{"compound": "Hf5Si3/AlN(000-1) Schottky junction", "method": "r²SCAN with HSE06 band edges", "remark": "this method failed its lab check", "electron barrier [eV]": 2.47, "hole barrier [eV]": 3.14}
{"compound": "R-3m PdCoO2(01-12) on F-43m BP(111)B", "method": "r²SCAN+rVV10 with HSE06 band edges", "remark": "this method failed a lab check: a barrier's change between two metals on one substrate", "electron barrier [eV]": 1.45, "hole barrier [eV]": 0.51}
{"compound": "VH2(110) on top of InAs(110)", "method": "r²SCAN+rVV10", "remark": "this method failed a lab check: work of separation", "work of separation [J/m²]": 1.19}
{"compound": "Ge(110) on a ZnSe(110) substrate", "observed": "the interface of Ge with ZnSe: valence band offset = 1.44 eV (Ge's edge is the higher, Ge overlayer on cleaved ZnSe, photoemission)", "method": "DFT-HSE06", "valence offset (film less substrate) [eV]": 1.55}